First-principles data

Within HSE06 ΔSCF on r2SCAN+rVV10 geometries, a surface Al atom (bonded to 5 O, and to F of the adsorbate; 0.9 Å below the adsorbate-free surface's top heavy atom) beside reacted WF6 (split into F5W (on Al and O) and F (on Al)) on pristine surface of amorphous Al2O3 (adsorbate coverage of 0.90 per nm²) (remark: its lab check passed, but had no case like this; one small patch, and a learned potential made the glass; other products may be lower) is found to have an aluminum 2p3/2 core-electron binding energy shift (ΔCEBE) from the same level in the substrate of 0.87 eV. An Al atom (bonded to 3 C, and to N of the surface) of intact adsorbed AlEt3 on AlN(0001) with 75% NH2 and 25% NH3 on the top-layer Al sites (adsorbate coverage of 1.00 per nm²) was studied in r2SCAN ΔSCF on r2SCAN+rVV10 geometries (remark: its lab check passed, but had no case like this; the slab has an unscreened polarization field; the slab's own field lowers the top's lines by roughly 0.55 eV against the substrate's), where its aluminum 2p3/2 core-electron binding energy shift (ΔCEBE) from the same level in the substrate equals -1.32 eV and its initial-state Al 2p3/2 chemical shift referenced to the substrate signal equals -1.60 eV.